Task: estimate the r2SCAN result for V substituting for Sc in Sc2C in P-3m1 (1 in 18).
Answer: N(E) within ~0.4 eV of E$_{F}$ 0.820 states/eV per atom

Task: estimate the PBEsol result for Ca2AuZn4Si3 in P-4m2.
Answer: N(E) within ~0.4 eV of E$_{F}$ 0.258 states/eV per atom

Q: What does AM05 give for Ba$_{2}$Sb$_{2}$O$_{7}$ in Cmcm, orthorhombic?
A: The N(E) within ~0.4 eV of E$_{F}$ is 0.317 states/eV per atom.

Task: estimate the SG4 result for HfZr$_{2}$N in Immm, orthorhombic.
Answer: N(E) within ~0.4 eV of E$_{F}$ 0.590 states/eV per atom

Task: estimate the r2SCAN result for the neutral thallium vacancy (VTl) in Tl$_{2}$Fe$_{3}$S$_{4}$ in C2/m, monoclinic (supercell of 36 atoms).
Answer: N(E) within ~0.4 eV of E$_{F}$ 0.428 states/eV per atom, degree of spin polarisation around E$_{F}$ -18.03 %, total spin moment per cell 46.53 μ_B and maximum local spin moment 3.415 μ_B

Q: What does PBEsol give for a neutral scandium-on-magnesium antisite (ScMg) in MgScPd$_{6}$ in P4/mmm, tetragonal (supercell of 32 atoms)?
A: The N(E) within ~0.4 eV of E$_{F}$ is 0.788 states/eV per atom.

Task: estimate the HSE06+D3(BJ) result for TaCoTe$_{2}$ in P2$_{1}$/c, monoclinic (remark: doubtful: the cell isn't fully relaxed).
Answer: N(E) within ~0.4 eV of E$_{F}$ 0.203 states/eV per atom

Task: estimate the optB88-vdW result for Na$_{3}$AuIn$_{2}$ in Fd$\bar{3}$m, cubic.
Answer: N(E) within ~0.4 eV of E$_{F}$ 0.342 states/eV per atom

Q: What does HSE12s give for a neutral Sn-on-Au antisite in AuSnSb in F-43m (24-atom cell)?
A: The N(E) within ~0.4 eV of E$_{F}$ is 0.303 states/eV per atom.

Task: estimate the TM result for Cu2SiTe4 in P-42m.
Answer: N(E) within ~0.4 eV of E$_{F}$ 0.669 states/eV per atom

Q: What does r²SCAN+SOC give for a neutral Bi vacancy in Pd3Au4Bi in I4/mmm (32-atom cell)?
A: The N(E) within ~0.4 eV of E$_{F}$ is 0.495 states/eV per atom.

Q: What does SCAN give for Ta$_{3}$Mo$_{2}$Rh in P4/mmm, tetragonal?
A: The N(E) within ~0.4 eV of E$_{F}$ is 0.594 states/eV per atom.